- orthorhombic SnHf2SiO8 [#25]: SevenNet-l3i5 (machine-learned potential) (remark: doubtful: the cell and its end members may not have kept one structure) energy of mixing from HfSiO4 and HfSnO4 in the Pmma structure -0.610 meV/atom